Computed values

When Mg2TiTa2O8 (space group C2/c) is calculated with r2SCAN+U, the mean Bader basin volume (Mg) is 4.7 Å³, the mean Bader basin volume (Ti) is 10.2 Å³, the mean Bader basin volume (Ta) is 9.4 Å³ and the mean Bader basin volume (O) is 13.8 Å³.

We ran DFT-r2SCAN on elpasolite Cs2KCuF6 and found that its mean Bader basin volume (Cs) is 33.0 Å³, its mean Bader basin volume (K) is 17.8 Å³, its mean Bader basin volume (Cu) is 7.0 Å³ and its mean Bader basin volume (F) is 14.7 Å³.

We ran DFT-r2SCAN on orthorhombic HfAuSi (space group Pnma, No. 62) and found that its mean Bader basin volume (Hf) is 14.2 Å³, its mean Bader basin volume (Au) is 21.4 Å³ and its mean Bader basin volume (Si) is 15.3 Å³.

We ran DFT-r2SCAN on orthorhombic Sr3Ag4Ga4 (space group Immm, No. 71) and found that its mean Bader basin volume (Sr) is 20.4 Å³, its mean Bader basin volume (Ag) is 26.8 Å³ and its mean Bader basin volume (Ga) is 24.7 Å³.

We ran r2SCAN+rVV10 on (HPOCl3)(AsF6) (space group Pnma) and found that its mean Bader basin volume (H) is 1.1 Å³, its mean Bader basin volume (As) is 5.0 Å³, its mean Bader basin volume (P) is 4.7 Å³, its mean Bader basin volume (O) is 17.1 Å³, its mean Bader basin volume (Cl) is 29.7 Å³ and its mean Bader basin volume (F) is 15.1 Å³.

We ran DFT-r2SCAN on RbNaNiP2 (space group Cmcm) and found that its mean Bader basin volume (Rb) is 26.2 Å³, its mean Bader basin volume (Na) is 10.1 Å³, its mean Bader basin volume (Ni) is 15.3 Å³ and its mean Bader basin volume (P) is 29.6 Å³.

When monoclinic Na5SnP3 (space group P21/c, No. 14) is calculated with DFT-r2SCAN, the mean Bader basin volume (Na) is 10.4 Å³, the mean Bader basin volume (Sn) is 22.5 Å³ and the mean Bader basin volume (P) is 43.2 Å³.

We ran DFT-r2SCAN on hexagonal MoSn2 (space group P6222, No. 180) and found that its mean Bader basin volume (Mo) is 17.5 Å³ and its mean Bader basin volume (Sn) is 22.5 Å³.

When rhombohedral TlIn2UI6 (space group R3, No. 146) is calculated with r2SCAN+U, the mean Bader basin volume (Tl) is 34.6 Å³, the mean Bader basin volume (In) is 34.3 Å³, the mean Bader basin volume (U) is 24.7 Å³ and the mean Bader basin volume (I) is 54.2 Å³.

When rhombohedral Tl3Y3HfTe8 (space group R-3m, No. 166) is calculated with r2SCAN+rVV10, the mean Bader basin volume (Tl) is 32.1 Å³, the mean Bader basin volume (Y) is 16.4 Å³, the mean Bader basin volume (Hf) is 15.5 Å³ and the mean Bader basin volume (Te) is 44.5 Å³.

We ran DFT-r2SCAN on trigonal Sr3Al2HfO8 (space group P-3m1, No. 164) and found that its mean Bader basin volume (Sr) is 16.9 Å³, its mean Bader basin volume (Al) is 3.5 Å³, its mean Bader basin volume (Hf) is 9.5 Å³ and its mean Bader basin volume (O) is 15.8 Å³.

We ran r2SCAN+rVV10 on tetragonal LaAuBi2 (space group I4/mmm, No. 139) and found that its mean Bader basin volume (La) is 22.9 Å³, its mean Bader basin volume (Au) is 23.8 Å³ and its mean Bader basin volume (Bi) is 32.0 Å³.